Simulation summary

Within ensemble Monte Carlo (on r2SCAN's valleys corrected by HSE06), PbSi2O6 [P42/mnm] is found to have a relative decrease in electron velocity between the peak-velocity field and twice that field of 26 %, a peak electron drift velocity of 2.14 10⁷ cm/s, a field strength at which the electron drift velocity rises to 90% of its maximum of 420 kV/cm, a μe along the field (Monte Carlo) of 250 cm²/Vs, a field Ep at the maximum of the electron velocity-field characteristic of 690 kV/cm and an average energy per electron in an electric field of 100 kV/cm of 0.060 eV.
BeGeP2 [I-42d] was studied in ensemble Monte Carlo (on r2SCAN's valleys corrected by HSE06), where its relative decrease in electron velocity between the peak-velocity field and twice that field equals 8 %, its peak electron drift velocity equals 1.06 10⁷ cm/s, its field strength at which the electron drift velocity rises to 90% of its maximum equals 44 kV/cm, its μe along the field (Monte Carlo) equals 590 cm²/Vs, its average energy per electron in an electric field of 20 kV/cm equals 0.057 eV and its average electron transit velocity for the first 50 nm traveled in a 20 kV/cm field equals 0.60 10⁷ cm/s.
Within ensemble Monte Carlo (on r2SCAN's valleys corrected by HSE06), ordered Cd0.875Zn0.125Te [F-43m] is found to have a relative decrease in electron velocity between the peak-velocity field and twice that field of 33 %, a peak electron drift velocity of 1.48 10⁷ cm/s, a field strength at which the electron drift velocity rises to 90% of its maximum of 10 kV/cm, a μe along the field (Monte Carlo) of 1400 cm²/Vs, a field Ep at the maximum of the electron velocity-field characteristic of 13 kV/cm and an average energy per electron in an electric field of 100 kV/cm of 1.155 eV.
AgGa2AsS2 [Cmc21] was studied in ensemble Monte Carlo (on r2SCAN's valleys corrected by HSE06), where its relative decrease in electron velocity between the peak-velocity field and twice that field equals 27 %, its peak electron drift velocity equals 1.89 10⁷ cm/s, its field strength at which the electron drift velocity rises to 90% of its maximum equals 19 kV/cm, its μe along the field (Monte Carlo) equals 1300 cm²/Vs, its field Ep at the maximum of the electron velocity-field characteristic equals 26 kV/cm and its average energy per electron in an electric field of 100 kV/cm equals 0.714 eV.
InAl3P4 [I-42m] was studied in ensemble Monte Carlo (on r2SCAN's valleys corrected by HSE06), where its relative decrease in electron velocity between the peak-velocity field and twice that field equals 13 %, its peak electron drift velocity equals 1.26 10⁷ cm/s, its field strength at which the electron drift velocity rises to 90% of its maximum equals 68 kV/cm, its μe along the field (Monte Carlo) equals 440 cm²/Vs, its average energy per electron in an electric field of 100 kV/cm equals 0.137 eV and its average electron transit velocity for the first 50 nm traveled in a 100 kV/cm field equals 1.26 10⁷ cm/s.
HgZn2Se3 [Cc] was studied in ensemble Monte Carlo (on r2SCAN's valleys corrected by HSE06), where its relative decrease in electron velocity between the peak-velocity field and twice that field equals 35 %, its peak electron drift velocity equals 1.85 10⁷ cm/s, its field strength at which the electron drift velocity rises to 90% of its maximum equals 15 kV/cm, its μe along the field (Monte Carlo) equals 1100 cm²/Vs, its field Ep at the maximum of the electron velocity-field characteristic equals 19 kV/cm and its average energy per electron in an electric field of 100 kV/cm equals 1.206 eV.
NaInP2 [P-421m] was studied in ensemble Monte Carlo (on r2SCAN's valleys corrected by HSE06), where its relative decrease in electron velocity between the peak-velocity field and twice that field equals 13 %, its peak electron drift velocity equals 0.78 10⁷ cm/s, its field strength at which the electron drift velocity rises to 90% of its maximum equals 82 kV/cm, its μe along the field (Monte Carlo) equals 150 cm²/Vs, its average energy per electron in an electric field of 100 kV/cm equals 0.107 eV and its average electron transit velocity for the first 50 nm traveled in a 100 kV/cm field equals 0.77 10⁷ cm/s.
Within ensemble Monte Carlo (on r2SCAN's valleys corrected by HSE06), Li3InP2 [Cmce] is found to have a relative decrease in electron velocity between the peak-velocity field and twice that field of 17 %, a peak electron drift velocity of 1.27 10⁷ cm/s, a field strength at which the electron drift velocity rises to 90% of its maximum of 78 kV/cm, a μe along the field (Monte Carlo) of 300 cm²/Vs, an average energy per electron in an electric field of 100 kV/cm of 0.117 eV and an average electron transit velocity for the first 50 nm traveled in a 100 kV/cm field of 1.23 10⁷ cm/s.